Computed values

Y3As2Bi (P-3m1), P-3m1 order with 17% unlike pairs by DFT-LDA (remark: doubtful: it includes the strain energy of another functional's geometry) -> total energy minus that of the P-3m1 configuration in which 33% of pairs are unlike -0.925 meV per atom
Ba3OS2 (P-3m1), P3m1 order with 33% unlike pairs by PBEsol+D3 (remark: doubtful: it includes the strain energy of another functional's geometry) -> total energy minus that of the P-3m1 configuration in which 33% of pairs are unlike 0.008 meV per atom